First-principles data

According to HSE06, titanium in an interstitial position (Ti_i) in 4H-SiC (space group P63mc) (spin magnetic moments of 1 and 2 μB in charge states +3 and +2, respectively) (remark: the carrier changes its orbital on the way; such barriers missed their lab check, and real ones can be far lower) has a Marcus capture barrier (electron capture at charge +3) of 2.37 eV and a Marcus capture barrier (hole capture at charge +2) of 0.07 eV.

According to r2SCAN, the Σ17 (223)[1-10] symmetric tilt grain boundary in fluorite NiSi2 (remark: a lower structure may exist; may depend on the cell's size) has a radius of the largest interstitial hole, to the nearest nucleus of 2.45 Å.